DFT results

CrCa7Sr8O16 (No. 8)
functional: r2SCAN0
remark: the magnetic order is undecided
magnetic moment per atom: 0.12 μB per atom

ZrAgCsS3 (No. 11)
functional: r2SCAN+rVV10
magnetic moment per atom: 0.00 μB per atom